β-Si3N4(10-10), initially bare, with 2 N replaced by 3 O at 3.0 per nm², recoil ejection of SiO3 from the surface, SiO3 (bridging ligands included) given a 27.13 eV kick normal to and out of the surface, 1 Si-N and 3 O-Si bonds to the surface, Si lying 1.04 Å below the top atom, 1.32 nm² lateral cell, 0 K, one MD run
functional: r2SCAN molecular dynamics
normal component of the SiO3 kinetic energy after 66.2 fs: 5.75 eV
normal component of the SiO3 kinetic energy after 78.61 fs: 4.76 eV
normal component of the SiO3 kinetic energy after 93.87 fs: 4.04 eV
normal component of the SiO3 kinetic energy after 110.17 fs: 3.87 eV